Simulation summary

Pt(Zr) in monoclinic ZrO2 (space group P21/c, #14) (charge +1, spin 1/2, about C1 symmetry, nucleus: Zr with 7 O at 2.03 to 2.38 Å, 2.38 Å from the atom with the most spin) was studied in DD-PBE0 on HSE06 geometries (remark: not checked against measurements), where its quadrupole coupling eQVzz/h of ⁹¹Zr equals -44.1 MHz.